* Rh (Fm-3m), B_i at the pure edge dislocation, b = (1/2)⟨110⟩,, 1/2⟨110⟩(111) slip system, dislocation line along ⟨112⟩, one defect every 9.3 Å along the dislocation: RPBE on PBEsol geometries (remark: the same calculation in r2SCAN missed its lab check in other metals) Eb to the dislocation, positive if attractive 0.68 eV
* surface reaction MoO(C6H6)_ads → MoO_ads + C6H6_ads over Mo(110): rev-vdW-DF2 (remark: this method missed its lab check; the saddle has no imaginary mode on a rigid slab) ETS − EIS, with the adsorbed reactant as initial state 0.62 eV
* bare m-HfO2(001) surface, etch step HBr(g) → Br (on 2 Hf) + H (on 1 O) (HBr splitting its H-Br bond, starting over Hf and O), A = 1.06 nm² per surface cell: rev-vdW-DF2//r²SCAN+rVV10 (remark: not checked against measurements; other bonds change too; the surface is metastable, as it has a lower form) energy of the lowest-lying product found for the same dissociation relative to the separated reactants (connectivity may differ from that written) -2.67 eV
* low-density a-InGaZnO4 model with ρ = 5.53 g·cm⁻³, O atom (neighbours Ga at 1.91 Å (which has 4 O), Zn at 1.98 Å (4 O), Zn at 2.06 Å (4 O), In at 2.27 Å (5 O); 2.33 Å from the defect) at an O vacancy (charge +2; the missing O was bonded to 1 Ga and 2 Zn; nearest metals Zn at 2.2 Å, Ga at 2.3 Å, Zn at 2.5 Å, Zn at 3.1 Å and Ga at 3.7 Å): LAK with a full core hole on r²SCAN geometries (remark: such values missed their lab check; a learned potential made the glass) O K-edge NEXAFS onset shift referenced to the same atom without the defect 0.29 eV, shift in the center of gravity of the O K-edge absorption relative to the same atom without the defect -0.24 eV
* initial complex formed between Ru(CO)4 and H2O in the gas phase before the oxidative-addition step that yields RuH(OH)(CO)4, multiplicity: singlet: PW6B95-D3(BJ)//ωB97X-D3(BJ) (remark: not checked against measurements) relative enthalpy ΔH at 298 K (isolated reactants taken as zero) -17.9 kJ mol⁻¹
* Al0.67Sc0.33N, layered hexagonal, buckling suppressed by constraint, Ga dopant on 16.7% of cation sites, pinned to the wurtzite polymorph's (0001) surface mesh, biaxial in-plane strain of -1%, cation disorder from a single Al24Sc16Ga8N48 SQS: r2SCAN (remark: not checked against measurements) a-axis length 3.240 Å, lattice parameter c 4.660 Å
* interstitial O atom in the vicinity of the a-Al2O3/a-InGaZnO4 interface, 5.3 Å into the amorphous InGaZnO4 from interface 2, bonded to 1 Ga + 1 O + 1 Zn at charge +2, bonded to 1 Ga + 2 In at charge -2: r2SCAN (remark: one site in one model; not converged with the cell's size; its depth differs with its charge; the same calculation in HSE06 missed its lab check) Hubbard U of the defect level, U_eff, with q = -1 as the middle charge state -0.40 eV
* Ru(0001) surface with an adatom, reaction Ru(CO)4* → Ru(CO)4(g) at the added Ru atom (originally bonded to 3 Ru), A = 1.57 nm² per surface cell: r²SCAN+rVV10 (remark: not checked against measurements; a state may be metastable; its electronic state is in doubt) desorption energy (E_des) of the etch product 4.05 eV
* Au (Fm-3m), freestanding 1.43-nm-thick (111)-oriented thin film, 6 monolayers: r2SCAN relaxed interlayer distance between layers 1 and 2 from the top 2.404 Å, relaxed interlayer distance between layers 2 and 3 from the top 2.362 Å, relaxed interlayer distance between layers 3 and 4 from the top 2.352 Å
* quartz (SiO2) (P3221), pair made of H at an interstitial site and a substitutional Mg impurity at the Si site, charge 0, spin 1/2, about C1 symmetry, nucleus: O with 1 Si at 1.62 Å and 1 Mg at 1.87 Å, 2.61 Å from the atom with the most spin: HSE06 isotropic ¹⁷O hyperfine constant A_iso -39.1 MHz, ¹⁷O dipolar hyperfine coupling T (A∥ = a_iso + 2T) -73.0 MHz, nuclear quadrupole coupling constant of ¹⁷O -7.32 MHz, electric field gradient asymmetry parameter 0.72, Voronoi spin population of the atom 0.463 electrons, atomic s spin population ρs (PAW sphere) 0.008 electrons
* the aqueous equilibrium [WO2(C2H3O2)(OH)2(H2O)]⁻ ⇌ [WO2(C2H3O2)(OH)3]²⁻ + H⁺, ligand, in any protonation state: acetate: r²SCAN-D4/SMD//B3LYP-D4 with no outer waters and a literature proton hydration energy (remark: the same calculation in ωB97M-V/SMD missed its lab check; the method's mean absolute error on like measurements is 4.0 log units) acidity constant pK_a at 25 °C 11.7
* gaseous TeBr3, name: tellurium tribromide: ωB97X-D3(BJ) Hirshfeld charge on Te 0.42 e, lowest net atomic charge on Br from Hirshfeld population analysis -0.19 e, most positive Br net atomic charge by Hirshfeld partitioning -0.04 e, Hirshfeld spin density on Te 0.53, minimum Hirshfeld atomic spin population ρs(Br) 0.04, highest Br Hirshfeld spin population 0.21
* Si, pair made of In at a substitutional site and B at a substitutional site, total spin moment of 0 μB in the 0 charge state and 1 μB in the -1 charge state: HSE06 + one-dimensional multiphonon theory (remark: the spin is unsure; from an extrapolated curve; near or past the s-wave limit, so it only shows fast capture; such values missed their lab check badly, and real capture can be far faster) hole-capture cross section of the -1 charge state at 300 K, direct multiphonon process 9.7e-14 cm², hole-capture cross section of the -1 charge state at 150 K, direct multiphonon process 7.8e-14 cm², hole-capture cross section of the -1 charge state at 450 K, direct multiphonon process 1.1e-13 cm², direct multiphonon hole capture coefficient at 300 K for the defect in charge state -1 1.5e-06 cm³/s, activation energy of the hole capture cross section near 300 K for charge state -1 0.01 eV
* coherently strained V on Co(0001): r²SCAN+rVV10 (remark: this method missed its lab check on wetting) formation energy per atom of monolayer 1 relative to the unstrained bulk metal (negative = wetting) 0.51 eV, formation energy per atom of monolayer 2 relative to the unstrained bulk metal 0.20 eV, formation energy per atom of monolayer 3 relative to the unstrained bulk metal 0.28 eV, change in surface energy on adding the first monolayer, relative to the bulk metal 1.57 J/m2, binding energy per atom of the first monolayer relative to free atoms (positive = bound) 4.40 eV, energy per atom to bury the first monolayer beneath the top substrate layer -0.17 eV
* antiferrodistortive SrTiO3, substitutional Y impurity at the Ti site, charge -1, atom: Sr with 12 O at 2.60 to 2.99 Å, 3.4 Å from the defect: r²SCAN ΔSCF (remark: such values missed their lab check, which had only other elements) binding-energy shift of the Sr 3d photoemission peak from its position in the defect-free material 0.12 eV, Sr 3d initial-state CLS vs. defect-free bulk 0.14 eV, core-hole screening component of the strontium 3d XPS chemical shift vs. the defect-free crystal -0.02 eV
* HCl-modified β-Ga2O3(010) (5.8 HCl nm⁻² adsorbed, hydroxylated starting surface with terminal/bridging OH = 5.8/5.8 nm⁻²), A = 1.37 nm² per surface cell: r²SCAN+rVV10 (remark: a rebuilt layer, which a real surface needn't reach) change in vacuum level on surface modification, aligned to the potential in the slab interior 0.29 eV
* gaseous Ru(mmp)3, mmp: 1-methoxy-2-methyl-2-propoxo: ωB97M(2)//PBE0-D3(BJ) energy of the quartet relative to the doublet 70.8 kJ/mol
* NCCN(ads) on Ir(111): rev-vdW-DF2 Bader charge on the adsorbate (net) -0.68 e, adsorption-induced work function change at a coverage of one adsorbate per 1.03 nm² 0.63 eV, largest harmonic frequency of the adsorbed species 2203 cm^-1
* diffusion of the interstitial C along the (211) twin boundary in θ-CuAl2: PBEsol (remark: not checked against measurements) energy change on moving the defect from bulk CuAl2 to the boundary (negative if energetically favourable) -0.31 eV
* Ge(110) surface with its remaining dangling bonds terminated by H, reaction SnH3* → SnH* + H2(g) (elimination from an adsorbed fragment; the group's H leaves with one of its own H atoms) at two bonded surface atoms (Ge-SnH3 and Ge-H), lateral cell area of 1.36 nm²: rev-vdW-DF2//r²SCAN+rVV10 (remark: not checked against measurements; a higher saddle may lie on the way; the surface rearranged as it relaxed) activation energy 1.28 eV, reverse reaction barrier relative to the adsorbed product state 1.15 eV
* vacuum-separated Hf0.5Zr0.5O2 (-111) slab containing 5 cation layers and constructed from the monoclinic structure (space group P21/c), Hf and Zr on alternate atomic planes, top and bottom surfaces each with 2 O exchanged for 2 NH per 44 Å² cell: r²SCAN on r²SCAN+rVV10 geometries (remark: not checked against measurements; sensitive to the arrangement of H) magnitude of the vacuum-level offset between the two faces 0.02 eV
* amorphous indium-zinc oxide (1:3 In:Zn), Zn atom (bonded to 4 O; 3.46 Å from the defect) (the lower in coupling of 2 such) at an O vacancy holding one H (charge +1; as H on metal; the missing O was bonded to 2 In and 1 Zn; nearest metals Zn at 1.8 Å, In at 2.1 Å, Zn at 2.7 Å, In at 2.7 Å and Zn at 2.9 Å): HSE06 on r²SCAN geometries (remark: such values missed their lab check; a learned potential made the glass; includes a lasting rearrangement of the glass) ⁶⁷Zn NQCC (C_Q) -14.5 MHz
* gaseous Ir(C2H4), name: (ethylene)iridium: ωB97M-V without VV10//ωB97X-D3(BJ) permanent dipole moment 0.67 D
* o-ZrO2 (Pca2₁, polar), (001) layer strained biaxially by +2%, no domain walls, long axis as 1 and polarization direction as 3, fluorite taken as the nonpolar reference: PBEsol (remark: not checked against measurements) piezoelectric coefficient e33 -2.19 C/m2, piezoelectric coefficient e31 -2.85 C/m2, piezoelectric coefficient e32 -2.11 C/m2, piezoelectric coefficient e15 -0.56 C/m2, piezoelectric coefficient e24 0.62 C/m2
* clean (111) surface of platinum, Mo atom (in MoO2; bonded to 2 O, and to 4 Pt of the surface) of the adsorbed product of the step MoO2Cl* → MoO2* + Cl* (earlier: MoO2Cl2 dissociates at its bond to Cl), adsorbed at an areal density of 0.94/nm²: r²SCAN ΔSCF on r²SCAN+rVV10 geometries (remark: its lab check passed, but had no case like this; the program warned about the relaxation's electronic state; its calibration, in a metal, may not carry over; the product may have lower forms; less sure for a transition metal in a compound) Mo 3d5/2 core-level binding energy (CLBE, Fermi-level reference, aligned to one measured peak) 229.36 eV
* the gas-phase protolysis Ir(EtCp)(chd) + HCl → Ir(chd)Cl + EtCpH, EtCpH: 1-ethylcyclopentadiene, chd: 1,3-cyclohexadiene: PBE0-D3(BJ)//ωB97X-D3(BJ) (remark: the same calculation in ωB97M-V missed its lab check on activation energies; the saddle lies below the separated products) activation enthalpy at 298 K relative to the separated reactants on the singlet surface 101.8 kJ mol⁻¹
* ionizing electron–RuF(CO)2 collision producing RuF(CO) + CO⁺ + 2e in the gas phase: PBE0-D3(BJ)//ωB97X-D3(BJ) (remark: not checked against measurements) thermodynamic threshold energy at 0 K 16.35 eV
* the gas-phase dissociative ionization e⁻ + AsH2(SH) → AsH2⁺ + SH + 2 e⁻: PBE0-D3(BJ)//ωB97X-D3(BJ) (remark: not checked against measurements) thermodynamic threshold energy at 0 K 12.07 eV
* bond cleavage in Ta(NH2)Cl3* yielding Ta(NH)Cl3* + H* on ε-TaN(10-11) terminated by N atoms: r²SCAN+rVV10//rev-vdW-DF2 (remark: this method puts whole depositions too far uphill) reaction energy for separately adsorbed reactants and products -1.12 eV
* adsorbed CH3C(CH2)(CH3)N on silicon-terminated MoSi2(10-11) (hexagonal polymorph): optB88-vdW//rev-vdW-DF2 (remark: the same calculation in rev-vdW-DF2 missed its lab check) formation energy relative to CH4(g), NH3(g) and H2(g) 2.26 eV
* the reaction Al(CH3)3* → Al(CH3)2* + CH3* on Al/Ni-terminated NiAl(110) precovered with 7.5 Cl per nm², 0.94 nm² cell: rev-vdW-DF2 transition-state Al–C bond length for the bond being broken 2.60 Å, abs(ν_imag) at the TS, rigid slab 63 cm^-1, net charge on the adsorbate at the saddle point (Bader partitioning) 0.44 e, ZPVE correction to the forward barrier height 0.04 eV
* solid Yb(bipy)(S2CNEt2)3, molecular crystal, SG P21/c, 4 f.u./primitive cell: rev-vdW-DF2 mean r(Yb–S) 2.788 Å, mean r(Yb–N) 2.488 Å, shortest intermolecular d(S···H) 2.66 Å, shortest intermolecular d(C···H) 2.64 Å, shortest intermolecular d(S···C) 3.42 Å